Simulation summary

Q: What does r2SCAN+U give for Na₄CoPoO₆ (P2/c)?
A: The width of the fully spin-polarized energy window below the VBM is 0.02 eV and the opposite-spin conduction band edge above the CBM is 0.14 eV.

Task: estimate the r2SCAN+U result for NiCr₃(OH)₆Cl₂ (R-3m).
Answer: width of the fully spin-polarized energy window below the VBM 2.25 eV and opposite-spin conduction band edge above the CBM 0.32 eV

Q: What does r2SCAN+U give for NaUF₅ (P2₁/c)?
A: The width of the fully spin-polarized energy window below the VBM is 3.87 eV and the opposite-spin conduction band edge above the CBM is 0.59 eV.

Q: What does r2SCAN+rVV10 give for C10H10Cl6CoN2 (P-1)?
A: The width of the fully spin-polarized energy window below the VBM is 0.91 eV and the opposite-spin conduction band edge above the CBM is 0.02 eV.

Q: What does r2SCAN+U+rVV10 give for CuMn₅O₁₂ (C2/m)?
A: The width of the fully spin-polarized energy window below the VBM is 0.05 eV and the opposite-spin conduction band edge above the CBM is 0.48 eV.

Q: What does r2SCAN+U give for orthorhombic perovskite NdTiO₃?
A: The width of the fully spin-polarized energy window below the VBM is 3.21 eV and the opposite-spin conduction band edge above the CBM is 0.50 eV.

Q: What does r2SCAN+U give for Sr₂Cu₃O₄I₂ (I4/mmm)?
A: The width of the fully spin-polarized energy window below the VBM is 0.48 eV and the opposite-spin conduction band edge above the CBM is 0.02 eV.

Task: estimate the DFT (r2SCAN) result for Eu₃BiV₄O₁₆ (C222).
Answer: width of the fully spin-polarized energy window below the VBM 0.11 eV and opposite-spin conduction band edge above the CBM 2.74 eV

Q: What does r2SCAN+U give for WP₂O₇ (P2₁)?
A: The width of the fully spin-polarized energy window below the VBM is 2.11 eV and the opposite-spin conduction band edge above the CBM is 0.99 eV.

Q: What does r2SCAN+U give for RbK₂PuF₆ (P2₁/c)?
A: The width of the fully spin-polarized energy window below the VBM is 4.49 eV and the opposite-spin conduction band edge above the CBM is 0.14 eV.

Task: estimate the DFT (r2SCAN) result for AlCr₂VS₆ (R3).
Answer: width of the fully spin-polarized energy window below the VBM 0.31 eV and opposite-spin conduction band edge above the CBM 0.62 eV

Task: estimate the r2SCAN+U result for BiFe₂SnO₆ (P1).
Answer: width of the fully spin-polarized energy window below the VBM 0.69 eV and opposite-spin conduction band edge above the CBM 1.03 eV

Q: What does r2SCAN+rVV10 give for AmCl₅ (P-1)?
A: The width of the fully spin-polarized energy window below the VBM is 0.91 eV and the opposite-spin conduction band edge above the CBM is 1.78 eV.

Task: estimate the r2SCAN+U+rVV10 result for Na₂InVCl₆ (P1).
Answer: width of the fully spin-polarized energy window below the VBM 0.13 eV and opposite-spin conduction band edge above the CBM 1.28 eV

Task: estimate the r2SCAN+U result for ordered inverse spinel Mg₂MnO₄.
Answer: width of the fully spin-polarized energy window below the VBM 0.26 eV and opposite-spin conduction band edge above the CBM 0.80 eV

Q: What does r2SCAN+U give for LaCrWO6 (P-31c)?
A: The width of the fully spin-polarized energy window below the VBM is 1.34 eV and the opposite-spin conduction band edge above the CBM is 0.10 eV.